Calculated properties

HSE predicts that near-interface O vacancy in HfO2/Si(001) (4.2 Å into the amorphous HfO2 from interface 2, the lower (001) face of Si against HfO2, at a site bonded to 3 Hf) (remark: one site in one model; a metastable level; this method missed its lab check) has an unrelaxed charge transition level (0 → +1, initial-state geometry) with respect to the valence band top of Si of 0.01 eV, a structural relaxation energy after vertical charging, q = 0 to q = +1 of 0.94 eV and a ΔQ = (Σ mi ΔR_i²)^½ between charge states +1 and 0 of 5.3 amu^½ Å.
HSE predicts that interstitial H near the interface of SiO2 on Si(001) (model 2) (0.1 Å into the Si from interface 2, bonded to 2 Si at charge +1, bonded to 1 Si at charge -1) (remark: one site in one model; includes a wider rearrangement of the stack; this method missed its lab check; includes rebonding) has an unrelaxed charge transition level (0 → +1, initial-state geometry) with respect to the valence band top of Si of 0.01 eV, a structural relaxation energy after vertical charging, q = 0 to q = +1 of 0.94 eV and a ΔQ = (Σ mi ΔR_i²)^½ between charge states +1 and 0 of 14.5 amu^½ Å.
HSE predicts that a Si dangling bond (backed by three Si) near the interface of Al-doped HfO2/SiO2 on Si(001) (0.7 Å into the Si from interface 1, the upper (001) face of Si against SiO2) (remark: one site in one model; this method failed its lab check) has an unrelaxed charge transition level (0 → -1, initial-state geometry) with respect to the valence band top of Si of 1.14 eV, a structural relaxation energy after vertical charging, q = 0 to q = -1 of 0.28 eV, an unrelaxed charge transition level (-1 → 0, initial-state geometry) with respect to the valence band top of Si of 0.45 eV, a structural relaxation energy after vertical charging, q = -1 to q = 0 of 0.41 eV and a ΔQ = (Σ mi ΔR_i²)^½ between charge states 0 and -1 of 2.7 amu^½ Å.
HSE predicts that near-interface H interstitial in Al2O3/Si(001) (0.2 Å into the Si from interface 2, the lower (001) face of Si against Al2O3, bonded to 1 O at charge +1, bonded to 1 Si at charge -1) (remark: one site in one model; a metastable level; this method missed its lab check; includes rebonding) has an unrelaxed charge transition level (0 → +1, initial-state geometry) with respect to the valence band top of Si of 0.09 eV, a structural relaxation energy after vertical charging, q = 0 to q = +1 of 0.85 eV and a ΔQ = (Σ mi ΔR_i²)^½ between charge states +1 and 0 of 7.0 amu^½ Å.
HSE predicts that a silicon monovacancy near the interface of Si3N4 with the (001) face of silicon (3.8 Å into the Si from interface 2, at a site bonded to 4 Si) (remark: one site in one model; one charge is only metastable; includes a wider rearrangement of the stack; not converged with the cell's size; this method missed its lab check) has an unrelaxed charge transition level (+1 → 0, initial-state geometry) with respect to the valence band top of Si of 0.16 eV, a structural relaxation energy after vertical charging, q = +1 to q = 0 of 0.20 eV and a ΔQ = (Σ mi ΔR_i²)^½ between charge states +1 and 0 of 3.3 amu^½ Å.